First-principles data

## hexagonal PbSi4O9 (P-6c2)
PBEsol results
lowest optical phonon at the zone centre (negative if imaginary): 16.83 cm⁻¹
mean electronic relative permittivity: 3.382
long-wavelength refractive index (mean over directions): 1.839
birefringence (extraordinary less ordinary index): -0.071

## triclinic Ga2Ag5 (P-1)
SG4 results
remark: doubtful: it includes the strain energy of another functional's geometry
energy of formation: -0.05 eV per atom